Computed values

## α-cristobalite SiO2(101) with 4.9 single silanols per nm², band of the bend of OH bonded to Hf and Si (one mode per cell) at the reacting site before the step O-HfCl3* + H2O2 → O-HfCl2(OOH)* + HCl (earlier: HfCl4 binds at O-H and loses Cl as HCl), 1.6 nm² cell
DFT (PBEsol) results
remark: not checked against measurements; rough, from few k-points
in-plane IR intensity per cell (x + y): 110 km/mol

## amorphous Ga2O3, Ga atom (bonded to 5 O at 1.86 to 2.04 Å), melt-quench model no. 5, without defects
r2SCAN with semicore states results
remark: such values missed their lab check; a learned potential made the glass
C_Q(⁷¹Ga): -14.2 MHz

## clean Ru(0001) surface, band of the C-O stretch of CO bonded to Ni (one mode per cell) at the reacting site after the step Ni(CO)4 → Ni(CO)3* + CO*, slab model with a cell area of 1.0 nm²
r2SCAN+rVV10 results
remark: such values missed their lab check in r2SCAN+rVV10; the product may have lower forms
harmonic frequency ω: 2105 cm-1

## RuF5(ads) → RuF4(ads) + F(ads) on RuAl(100) (Al termination, H precoverage 14.9 nm⁻²), periodic surface cell of 1.07 square nanometres
optB88-vdW//rev-vdW-DF2 results
remark: the same calculation in rev-vdW-DF2 missed its lab check on clean surfaces' barriers; the layer rearranges into a higher form than its reference, and a lower one may exist; the clean surface's value is doubtful
transition-state destabilization relative to the clean surface, both energies referenced to the gas (positive = less stable): -0.07 eV

## amorphous In-Ga-Zn oxide (In:Ga:Zn = 2:3:1), Ga atom (neighbours O at 1.81, 1.85, 1.85 and 1.94 Å; nearest metal In at 3.05 Å; 2.7 Å from the defect) at interstitial H (charge +1; as a hydroxyl; nearest metals Ga at 2.5 Å, In at 2.6 Å, Ga at 2.7 Å, In at 2.9 Å and Ga at 2.9 Å)
r2SCAN ΔSCF results
remark: not checked against measurements; a learned potential made the glass; without the cell's charged background, about 0.2 eV higher per unit of positive charge
Ga 2p binding energy relative to the average for gallium in the defect-free film: 0.12 eV

## tetragonal (P42/nmc) phase of HfO2 doped with Ba on 6.25% of cation sites, with 3.12% of the O sites vacant for charge compensation, epitaxial constraint: polar phase (001), biaxial strain -2%, orientation of lowest energy for this phase, 1 SQS, Hf30Ba2O62
DFT (PBEsol) results
remark: the same calculation in r2SCAN+rVV10 missed its lab check; the tetragonal cell is distorted, and is tetragonal only on average
ΔE vs. polar Pca21 film: 2.7 meV per formula unit

## Ge-doped BaZrO3 perovskite (1 Ge replacing Zr per 8 f.u.), C2/m, cell relaxed at zero pressure, pseudocubic frame with a ≤ b ≤ c
DFT (LDA) results
remark: not checked against measurements; its symmetry isn't settled
lattice parameter a: 4.105 angstrom
b-axis length: 4.117 angstrom
lattice parameter c: 4.117 angstrom
cell volume divided by the number of formula units: 69.57 Å^3
average bond angle at the anions bridging octahedra: 172.5 °
maximum absolute deviation of the lattice angles α, β, γ from 90°: 0.1 °

## transformation of surface-bound Hf(NH2)Cl2 into surface-bound Hf(HCl)(NH)Cl on the hafnium/nitrogen-terminated (100) face of HfN
optB88-vdW//rev-vdW-DF2 results
remark: the same calculation in rev-vdW-DF2 missed its lab check; the path's real top is probably higher; only an estimate, as no saddle converged
reaction barrier measured from the adsorbed reactant: 2.22 eV

## gaseous MgCp(NEt2), name: (cyclopentadienyl)(diethylamido)magnesium
PBE0-D3(BJ)//ωB97X-D3(BJ) results
remark: not checked against measurements
ionisation energy (vertical): 6.83 eV
adiabatic ionization energy: 6.60 eV

## O vacancy near the interface of amorphous Al2O3 on the (001) surface of bixbyite In2O3, 0.0 Å from interface 2 in a-Al2O3, coordinated by 2 Al and 2 In
HISS results
remark: one site in one model; a metastable level in HSE06; the defect moves or rebonds away from this site; a nearby site is lower; a lower state of another sort isn't counted; not converged with the cell's size; the same calculation in HSE06 missed its lab check
ε(+1/0) − E_VBM of bixbyite In2O3: 2.90 eV

## SiH3 adsorbed on Rh(211) precovered with hexafluoroacetylacetonate at 1.7 per nm², 1.78 nm² cell, hfac: hexafluoroacetylacetonate
RPBE//rev-vdW-DF2 results
remark: the same calculation in rev-vdW-DF2 missed its lab check on clean surfaces; an adsorbed state may be short-lived; the layer has a lower arrangement that the search missed; the search may have missed a lower arrangement of the layer
E_f (vs. SiH4(g), H2(g)): -1.75 eV

## SiO2/Si3N4, N atom (bonded to 3 Si at 1.66 to 1.84 Å; 2.8 Å from the defect's centre; 0.9 Å into the amorphous Si3N4 from the interface) at an O vacancy (charge -2; 0.4 Å into the amorphous SiO2 from the interface) in a stack
PBEsol ΔSCF on HSE06 geometries results
remark: atoms' shifts narrowly missed their lab check; one small model of the interface; the carrier is trapped on other atoms nearby
core-level shift (CLS) of N 1s from its mean binding energy inside the pristine (defect-free) amorphous Si3N4: -1.90 eV
N 1s ΔBE (initial-state part, ref. mean BE inside a-Si3N4 without the defect): -1.90 eV
final-state relaxation component of the nitrogen 1s photoemission shift from the average line inside the amorphous Si3N4 before the defect is introduced: 0.00 eV